Computed values

intermetallic Ba2Bi (100) (I4/mmm, No. 139), 7.8 Å thin film by r²SCAN → N(E) within ~0.2 eV of EF 0.751 states/eV per atom